{"formula": "barium pyrocarbonate", "sg": "Pna2_1", "xc": "hybrid DFT (HSE06)", "enthalpy of formation [eV atom⁻¹]": -1.93}
{"formula": "CaBi2O6", "sg": "P-31m", "xc": "DD-r2SCANH with spin-orbit coupling", "DD-r2SCANH minimum direct gap minus fundamental gap [eV]": 0.19}
{"formula": "NbHfONS2", "sg": "R3m", "xc": "r2SCAN+rVV10", "crystal density [g/cc]": 6.39, "signed distance to the hull of all other phases (positive above) [meV per atom]": 84, "cohesive energy E_c [eV atom⁻¹]": 6.47}
{"formula": "ordered Hg0.5Zn0.5S", "sg": "R3m", "xc": "hybrid DFT (HSE06)", "enthalpy of formation [eV atom⁻¹]": -0.58}